First-principles data

crystal & case & theory & result \\
\hline
gas-phase reaction AlH(CH$_{3}$)Cl + H$_{2}$ → AlH$_{2}$Cl + CH$_{4}$ & - & ωB97X-D3(BJ) & distance between the newly bonded Al and H atoms in the first product 1.57 Å; Mayer bond index for the Al-H bond formed in the first product 0.95; partial atomic charge (Hirshfeld) on Al in product 1 0.52 e; H-C distance (new bond, second product) 1.10 Å; H–C Mayer bond order in the second product (new bond) 1.00 \\
transition state for conversion of AlH(CH$_{3}$)$_{2}$ and CH$_{3}$SH into Al(CH$_{3}$S)(CH$_{3}$)$_{2}$ and H$_{2}$ by homogeneous vapor-phase protonolysis & singlet path & ωB97X-D3(BJ) & bond-breaking Al···H distance 1.74 Å; MBO of the breaking Al–H bond 0.57; bond-breaking H···S distance 1.58 Å; MBO of the breaking H–S bond 0.49; incipient Al–S bond distance 2.38 Å; MBO of the forming Al–S bond 0.66 \\
gas-phase ligand exchange MnCp2 + AlH3 → MnHCp + AlH2Cp & - & ωB97X-D3(BJ) & Al–H interatomic distance for the bond undergoing reaction in the second reactant 1.59 Å; Mayer bond order of the reacting Al-H bond in the second reactant 0.95; aluminum partial charge in reactant 2 (Hirshfeld scheme) 0.49 e \\